Computed values

Within evGW0@PBEsol, Co4P4Se3S in R3 is found to have a theoretical band gap Eg of 1.55 eV.
GaInFe6B in P-6 (spins ferromagnetic) was studied in r2SCAN+rVV10, where its N(E) within ~0.2 eV of EF equals 0.571 states/eV per atom, its electron spin polarization in an energy window around EF equals -69.70 % and its maximum local spin moment equals 2.761 Bohr magnetons.
Hg2CdMgTe4 in I-4m2 was studied in HSE06, where its N(E) within ~0.2 eV of EF equals 0.277 states/eV per atom.
TaZr5Ge4 in P4/m was studied in rVV10 (remark: doubtful: the k-mesh, or the interpolation on it, may be too coarse), where its N(E) within ~0.2 eV of EF equals 0.678 states/eV per atom.
ZnMn5 in Cmmm was studied in PBEsol+DMFT, where its largest long-lived d-shell local moment in the paramagnetic state equals 2.631 Bohr magnetons and its largest equal-time local magnetic moment of any d shell equals 3.040 Bohr magnetons.
Within HSE06, BaFeNiP2O8 in R3 is found to have a total magnetic moment per atom of 0.46 μB/atom.
Within optB88-vdW, Nb2FeCa3O9 in P-3m1 is found to have a maximum local spin moment of 0.000 Bohr magnetons.
SnMnNa2Se4 in I-4 was studied in DD-PBE0, where its maximum local spin moment equals 4.320 Bohr magnetons and its 50th-percentile optical transition energy equals 5.572 eV.